Computed values

## cubic diamond (C), substitutional Sn impurity complexed with a substitutional Al impurity, lowest-energy configuration for each charge state
HSE06 hybrid DFT results
remark: the pair may not be bound
transition level above the valence band top at a hydrostatic volume change of -1.5% (0/-1): 3.613 eV
transition level above the valence band top at a hydrostatic volume change of +1.5% (0/-1): 3.533 eV
transition level above the valence band top at -2% biaxial strain in the (001) plane in the most favourable orientation (0/-1): 3.432 eV
transition level above the valence band top at +2% biaxial strain in the (001) plane in the most favourable orientation (0/-1): 3.176 eV
transition level above the valence band top at -1% strain under uniaxial stress along [110] in the most favourable orientation (0/-1): 3.539 eV
transition level above the valence band top at +1% strain under uniaxial stress along [110] in the most favourable orientation (0/-1): 3.420 eV

## wurtzite GaN (P63mc), O on N's site next to Sn on Ga's site, in its lowest form at each charge
HSE06 hybrid DFT results
remark: the pair may not be bound; not checked against measurements
transition level above the valence band top at a hydrostatic volume change of -1.5% (+2/0): 2.474 eV
transition level above the valence band top at a hydrostatic volume change of +1.5% (+2/0): 2.442 eV
transition level above the valence band top at -2% biaxial strain in the (001) plane (+2/0): 2.424 eV
transition level above the valence band top at +2% biaxial strain in the (001) plane (+2/0): 2.322 eV
transition level above the valence band top at -1% strain under uniaxial stress along [100] in the most favourable orientation (+2/0): 2.397 eV
transition level above the valence band top at +1% strain under uniaxial stress along [100] in the most favourable orientation (+2/0): 2.414 eV